Calculated properties

When Pr on Mg's site in MgBeSn2P4 (space group I-4) is calculated with HSE06 hybrid DFT (remark: further charges may be stable; 4f levels left out), the ε(−/+) − Ev is 1.68 eV and the Ec − ε(−/+) is 0.20 eV.
We ran r2SCAN+rVV10 with HSE06 band edges on a sulfur-on-bismuth antisite defect in BiPS4 (space group Ibca) (8e site (0, 0.25, 0.11)) (remark: further charges may be stable) and found that its ε(−/+) − Ev is 0.66 eV and its Ec − ε(−/+) is 1.62 eV.
We ran DD-RSH-CAM on O vacancy in Sc2O2S (space group P63/mmc) (remark: further charges may be stable) and found that its ε(+/2+) − Ev is 1.96 eV, its Ec − ε(+/2+) is 1.84 eV, its ε(0/+) − Ev is 2.49 eV and its Ec − ε(0/+) is 1.31 eV.
When an yttrium–aluminum defect pair (Y_Hf–Al_Hf) in HfO2 (space group Pca21) is calculated with r2SCAN meta-GGA, the ε(2−/0) − Ev is 0.60 eV.
When arsenic replacing oxygen in monoclinic ZrO2 (4e site (0.43, 0.17, 0.66)) is calculated with r2SCAN with HSE06 band edges (remark: further charges may be stable), the ε(+/3+) − Ev is 2.68 eV, the Ec − ε(+/3+) is 2.53 eV, the ε(−/+) − Ev is 3.42 eV and the Ec − ε(−/+) is 1.79 eV.
When a hydrogen–nitrogen defect pair (H_i–N_O) in wurtzite ZnO (space group P63mc) is calculated with PBE0 (remark: N_O–H_i(+4) may not be converged), the ε(+/4+) − Ev is 0.39 eV.
We ran r2SCAN+rVV10 with HSE06 band edges on the selenium vacancy in Ba2TeSe2 (space group I4/mmm) (remark: further charges may be stable) and found that its ε(0/2+) − Ev is 0.16 eV and its Ec − ε(0/2+) is 1.81 eV.
We ran DD-RSH-CAM on an indium-on-sulfur antisite defect in CaIn2S4 (space group Cccm) (8l site at (0.21, 0.93, 0)) (remark: further charges may be stable) and found that its ε(3−/−) − Ev is 3.36 eV and its Ec − ε(3−/−) is 0.23 eV.
When lithium replacing calcium in gittinsite (CaZrSi2O7) is calculated with DD-RSH-CAM (remark: further charges may be stable), the ε(−/0) − Ev is 2.36 eV and the Ec − ε(−/0) is 6.33 eV.
We ran r2SCAN with HSE06 band edges on germanium replacing boron in beta-NaBH4 (space group P42/nmc) and found that its ε(−/+) − Ev is 5.05 eV and its Ec − ε(−/+) is 2.57 eV.
We ran HSE06 hybrid DFT on magnesium replacing scandium in Y5ScN6 (space group C2/m) and found that its ε(−/0) − Ev is 0.00 eV and its Ec − ε(−/0) is 1.07 eV.
We ran DD-RSH-CAM on Se vacancy in 1T-HfSe2 (space group P-3m1) (remark: further charges may be stable) and found that its ε(+/2+) − Ev is 1.20 eV, its Ec − ε(+/2+) is 0.05 eV, its ε(0/+) − Ev is 1.24 eV and its Ec − ε(0/+) is 0.01 eV.
When N on Ga's site in GaAl3N4 (space group P-43m) is calculated with DD-RSH-CAM, the ε(2−/−) − Ev is 5.01 eV and the Ec − ε(2−/−) is 0.48 eV.
We ran r2SCAN+rVV10 with HSE06 band edges on antimony replacing tellurium in InGa2Te3 (space group C2/m) (4i site at (0.16, 0, 0.69)) and found that its ε(−/0) − Ev is 0.15 eV and its Ec − ε(−/0) is 1.46 eV.
When Pd on C's site in C (space group Fd-3m) is calculated with r2SCAN with HSE06 band edges, the ε(2−/−) − Ev is 4.97 eV and the Ec − ε(2−/−) is 0.34 eV.
When fluorine replacing sulfur in Ag2In2SeS3 (space group C2) (Wyckoff site 2b, x = 0, y = 0.25, z = 0.5) is calculated with HSE06 hybrid DFT, the ε(0/+) − Ev is 1.33 eV and the Ec − ε(0/+) is 0.02 eV.